Simulation summary

The (010) surface of MgCd2C3N6 in C2/m, monoclinic (slab thickness = 10.3 Å) was studied in DFT (PBEsol), where its electron affinity equals 2.7 eV.

Within r2SCAN+D3(BJ), a 2D slab of ordered Hf0.6Zr0.4S1.8Se0.2 in Cm, monoclinic (2-layer slab) is found to have an electron affinity of 5.2 eV.